Calculated properties

transition-state theory on rev-vdW-DF2//r²SCAN+rVV10 (no better than guessing on published processes) predicts that the initial uptake of tetraisopropoxohafnium with no inhibitor on bare Cu(111) versus methylated amorphous SiO2 (a model of SiOCH), with 2.8 Si-CH3 and 1.4 OH per nm² (precursor pressure at the surface 10 Pa) (remark: this method missed its lab check on sticking probabilities; first steps on ideal surfaces, not a film's selectivity; one patch of a glass that a learned potential made; the limits are for a further step that takes 1 s or no time; the slab may have a lower form; this approach missed its lab check on selectivity; uptake on Cu(111) may be too high) has a lower estimate of log10 of the relative uptake rate, Cu(111) vs. SiOCH, at T = 150 °C of -2.8, a lower estimate of log10 of the relative uptake rate, Cu(111) vs. SiOCH, at T = 250 °C of -3.7, a lower estimate of log10 of the relative uptake rate, Cu(111) vs. SiOCH, at T = 350 °C of -3.5, an upper estimate of log10 of the uptake rate on Cu(111) relative to SiOCH at 150 °C of 0.0, an upper estimate of log10 of the uptake rate on Cu(111) relative to SiOCH at 250 °C of -0.6 and an upper estimate of log10 of the uptake rate on Cu(111) relative to SiOCH at 350 °C of -0.8.